DFT results

A magnesium–magnesium defect pair (Mg_Si–Mg_Si) in α-quartz O₂Si in P3₂21, no. 154 (lowest-energy configuration for each charge state) was studied in DFT-HSE06 (remark: depends on the cell's size; not checked against measurements), where its pressure coefficient of ε(0/-1) − E_V equals 92 meV/GPa and its shift per unit pressure of the (0/-1) trap depth measured from the conduction band edge, E_C − E_T equals 13 meV/GPa.